With r²SCAN, we obtain for Mn₂Al₂SiGe [Imma] (remark: doubtful: it includes the strain energy of another functional's geometry) a formation energy of -0.22 eV atom⁻¹.
Calculations on W2Mo8Cr [C2/m] with r2SCAN+rVV10 yield an average volume per atom of 15.2 Å³ per atom.
Calculations on Ca₂RuH₆ [Fm-3m] with r2SCANh yield an average volume per atom of 10.3 Å³ per atom.
Calculations on In4Ga2N5As [P1] with BEEF-vdW yield a near-Fermi-level density of states (DOS, window half-width ≈ 0.4 eV) of 0.081 states/eV per atom.
With r2SCAN+D3(BJ), we obtain for a nanosheet of ThOI₂ [R3m] (4-layer-thick film) a cleavage energy of 0.27 J m⁻².
With DFT-LDA, we obtain for Ca₂Ni₂Zn(100) [Immm] (8.2 Å thick layer) (remark: doubtful: it includes the strain energy of another functional's geometry) a surface energy of 1.16 J m⁻².
With M11, we obtain for SnPb₅S₃Te₂Se [Cm] an onset of the high-absorption region (α ≥ 10/μm) of 5.883 eV, a R at 589 nm of 22.09 %, a refractive index at 589 nm of 2.774, a k (589 nm) of 0.000, a refractive index at 193 nm of 4.762 and a k (193 nm) of 0.679.
With r²SCAN, we obtain for the (100) surface of BaPtIn3 [I4mm] (4.8 Å film) a mean nearest-neighbor separation of 2.799 Å, a slab thickness between the outermost nuclei of 3.642 Å and a shortest nearest-neighbor distance of 2.651 Å.
With rMS-RPBEl, we obtain for a neutral Va_W center (site 3 of 4) in W₂Se₃Te [P3m1] (calculated in a cell of 36 atoms) (remark: doubtful) a M_tot per cell of 0.313 Bohr magnetons and a maximum local spin moment of 0.080 Bohr magnetons.
As measured, undoped CuGaSe2 (chalcopyrite, I-42d) has a band gap of 1.68 eV. With HISS, we obtain for W substituting for Ga in chalcopyrite CuGaSe2 [I-42d] (1 in 8) a calculated largest energy gap near the Fermi level of 1.223 eV, a calculated HOMO-LUMO gap of 1.223 eV, a M_tot per cell of 1 Bohr magnetons and a maximum local spin moment of 0.685 Bohr magnetons.
With TM, we obtain for Sc₈Pt₆SnGe [Fmm2] an average volume per atom of 18.9 Å³ per atom.
With GGA-PBEsol, we obtain for a (100)-oriented slab of ZrRh₂ (roughly 11 Å in thickness, outermost Rh sites occupied by As) a mean nearest-neighbor separation of 2.610 Å, a height difference Δz between the highest and lowest atoms of 9.591 Å and a distance from a substituted site to the nearest host atom in the film of 2.565 Å.
With r²SCAN, we obtain for a neutral Se_Te center in Ta₄CuTe₄Se₄ [F-43m] (pure-element reservoirs, 52-atom supercell) a formation energy of -0.43 eV.
With r²SCAN, we obtain for a neutral Cᵢ center in Si₆CGe₅ [Pm] (pure-element reservoirs, 24-atom supercell) a formation energy of 0.94 eV.
Calculations on HfTi₂Se [Cmcm] with r²SCAN yield a near-Fermi-level density of states (DOS, window half-width ≈ 0.2 eV) of 0.634 states/eV per atom.
Calculations on Ba₄Zn₂PNAs₂ [Pm] with GGA-PBEsol yield an average volume per atom of 27.8 Å³ per atom.
Calculations on a Ru_Ga center in GaP (1 of 27 replaced) with HSE (remark: doubtful) yield a M_tot per cell of 1 Bohr magnetons.
With PET-OMat-S (machine-learned potential), we obtain for VHg₂Ga [P4/mmm] a modulus of rigidity (Hill average) of 23.03 GPa, a Hill Young's modulus EH of 60.97 GPa, an elastic stiffness coefficient c11 of 91.70 GPa, an elastic stiffness coefficient c12 of 60.73 GPa, an elastic stiffness coefficient c13 of 36.89 GPa and an elastic stiffness coefficient c33 of 76.17 GPa.
Calculations on SrMgAu₂Zn [C2] with r²SCAN yield a calculated Eg of 0.00 eV.
With HSE, we obtain for MgHg₄Se₂S₂Te [C2] a calculated Eg of 0.27 eV.
With HSE, we obtain for Pt₃In₂Sb(010) [Cmcm] (10.6 Å thick layer) a calculated Eg of 0.00 eV.
Calculations on a P_Se center (site 3 of 3) in Bi₄Sb₂Se₃Te₆ [P3m1] (1 of 9 replaced) with r2SCAN+D3(BJ) yield a lattice parameter a of 4.256 Å, a lattice parameter c of 30.36 Å, a ⟨d⟩ from the doped site to its 6 NNs of 2.959 Å and a ΔV/V (per-atom volumes) of -1.558 %.
Calculations on CaTi2N3 [Immm] with GGA-PBEsol yield a K0 of 180 GPa.
Calculations on a neutral Va_Ti center (site 2 of 3) in Ti₃PtSi₄ [Pm] (calculated in a cell of 32 atoms) with GGA-PBEsol yield a near-Fermi-level density of states (DOS, window half-width ≈ 0.4 eV) of 0.575 states/eV per atom.
Calculations on As substituting for S (6-fold site) in RaMg2S3 [Immm] (1 in 27) with r2SCAN+D3(BJ)-ATM yield a M_tot per cell of 1 Bohr magnetons and a maximum local spin moment of 0.438 Bohr magnetons.
With HSE, we obtain for a neutral Al vacancy (next to 6 Al and 8 Co) in IrCo4Al5 [Cmmm] (40-atom cell) a near-Fermi-level density of states (DOS, window half-width ≈ 0.4 eV) of 0.141 states/eV per atom.
With r²SCAN, we obtain for a neutral Mnᵢ center in KMnCl₃ [P2₁/m] (calculated in a cell of 30 atoms) (remark: not the ground state) a maximum host-atom displacement of 1.687 Å.
With GGA-PBEsol, we obtain for AgAl(001) [Pmmn] (4.7 Å thick layer) (remark: doubtful) a work function φ of 4.26 eV.
With r²SCAN, we obtain for Tl₂MnBr₆ [Fm-3m] a total magnetic moment per atom of 0.33 μ_B/atom.
Calculations on a (110) film of MnPd4Cu4 (about 11 Å thick (on the ordered crystal's own axes), with Zn for the outermost Cu) with HSE yield a near-Fermi-level density of states (DOS, window half-width ≈ 0.2 eV) of 0.216 states/eV per atom, a spin polarization ratio near the Fermi energy of -4.40 % and a maximum local spin moment of 4.274 Bohr magnetons.
With r²SCAN, we obtain for a Te_S center in famatinite Cu₃SbS₄ (1 of 16 replaced) a near-Fermi-level density of states (DOS, window half-width ≈ 0.4 eV) of 0.273 states/eV per atom.
Calculations on Hf₂TiSnTe₆S₂ [P2/m] with SevenNet-l3i5 (machine-learned potential) (remark: doubtful: it includes the strain energy of another functional's geometry) yield a formation energy of -0.75 eV atom⁻¹.